substrate-free HfO<sub>2</sub> film 8 cation layers thick, cut parallel to the (001) plane of the antipolar Pbca crystal, Miller indices referred to a 10.0 × 5.2 × 5.0 Å cell, clean surface | r2SCAN+rVV10 (remark: not checked against measurements) | γ<sub>surf</sub> (mean of both faces) 2.21 J/m2 | excess energy over the monoclinic bulk crystal (space group P21/c) 472.5 meV per cation | energy of the uncleaved crystal above the bulk monoclinic phase (space group P21/c) 24.0 meV per cation | absolute vacuum-level difference between the two surfaces 0.00 eV
freestanding (101)-oriented monoclinic ZrO<sub>2</sub> (P21/c) thin film with a thickness of 3 cation layers, pristine surface | HSE06 on r2SCAN+rVV10 geometries (remark: not checked against measurements; it may have no barrier to the lower form; only metastable) | γ<sub>surf</sub> (mean of both faces) 1.79 J/m2 | excess energy over the monoclinic bulk crystal (space group P21/c) 1546.1 meV per cation | absolute vacuum-level difference between the two surfaces 0.01 eV
vacuum-separated Hf<sub>0.5</sub>Zr<sub>0.5</sub>O<sub>2</sub> (001) slab containing 6 cation planes and constructed from the non-centrosymmetric orthorhombic structure (space group Pca2_1), polar axis c, Hf and Zr in alternate planes, at -3% biaxial strain, with 1 × (OH⁻ added on the positive face and H⁺ added on the negative face) per 25 Å² cell | PBEsol on r2SCAN+rVV10 geometries (remark: not checked against measurements) | γ<sub>surf</sub> (mean of both faces, relative to the equally strained crystal and free H2O at 0 K) 1.20 J/m2 | energy relative to the bulk monoclinic (P21/c) phase without strain and free H2O at 0 K 450.6 meV per cation | relative energy of the identically strained bulk counterpart (unstrained monoclinic P21/c bulk taken as zero) 141.2 meV per cation